Computed values

r2SCAN meta-GGA gives Sr₃Y₂Sb₄ in Pmc2₁, orthorhombic a magnetic moment of 0.0 μ_B/atom.
r2SCAN meta-GGA predicts that LaPd2VO6 in P-1 has a magnetic moment of 0.0 μ_B/atom.
r2SCAN meta-GGA gives PmScSiO₅ in C2/c, monoclinic (remark: 4f moments left out) a magnetic moment of 0.0 μ_B/atom.
r2SCAN meta-GGA gives Tb₆CrSbTe in P-6, hexagonal (remark: 4f moments left out) a magnetic moment of 0.1 μ_B/atom.
r2SCAN+U predicts that CoPtO₃ in R-3, rhombohedral has a magnetic moment of 0.0 μ_B/atom.
r2SCAN meta-GGA gives RbCaS in P4/nmm, tetragonal a magnetic moment of 0.0 μ_B/atom.
r2SCAN+rVV10 gives Bi₄TeS₅ in P2₁/m, monoclinic a magnetic moment of 0.0 μ_B/atom.
r2SCAN meta-GGA predicts that Zr₅TiN₂ in P-6m2, hexagonal (remark: the magnetic order is undecided) has a magnetic moment of 0.1 μ_B/atom.
HSE06 hybrid DFT predicts that orthorhombic MgSiN₂ has a magnetic moment of 0.0 μ_B/atom.
r2SCAN meta-GGA predicts that Hf₂Mo in C2/m, monoclinic has a magnetic moment of 0.0 μ_B/atom.
r2SCAN meta-GGA predicts that FeNiB in P4/nbm (remark: the magnetic order is undecided) has a magnetic moment of 0.8 μ_B/atom.
r2SCAN meta-GGA gives Sr₃Al₅P in P2₁/m, monoclinic a magnetic moment of 0.0 μ_B/atom.
r2SCAN meta-GGA gives K2BaMgI6 in Cmc21 a magnetic moment of 0.0 μ_B/atom.
r2SCAN meta-GGA gives Mn₂Pt in I4₁/amd, tetragonal a magnetic moment of 0.0 μ_B/atom.
r2SCAN+rVV10 gives CF4 in I-42m a magnetic moment of 0.0 μ_B/atom.
r2SCAN meta-GGA predicts that Li₇NiPd₁₂B₄ in R3, rhombohedral (remark: the magnetic order is undecided) has a magnetic moment of 0.0 μ_B/atom.
r2SCAN meta-GGA predicts that corundum-type V2O3 in R-3c (remark: the magnetic order is undecided) has a magnetic moment of 0.0 μ_B/atom.
r2SCAN+rVV10 predicts that Ag₂PbCdTe₄ in I-4, tetragonal has a magnetic moment of 0.0 μ_B/atom.
r2SCAN+rVV10 predicts that MgNiFeSnSe₄ in Pmma, orthorhombic has a magnetic moment of 0.0 μ_B/atom.
r2SCAN+rVV10 gives Co3TiS5 in I-4 (remark: the magnetic order is undecided) a magnetic moment of 0.0 μ_B/atom.
r2SCAN+rVV10 gives KCuS in I4/mmm, tetragonal a magnetic moment of 0.0 μ_B/atom.
r2SCAN meta-GGA predicts that SrZrSi in P4/nmm (remark: the magnetic order is undecided) has a magnetic moment of 0.0 μ_B/atom.
r2SCAN+U predicts that FeF₃ in P6/mmm, hexagonal has a magnetic moment of 0.0 μ_B/atom.
r2SCAN meta-GGA predicts that Sc₂WO₅ in C2/m, monoclinic has a magnetic moment of 0.0 μ_B/atom.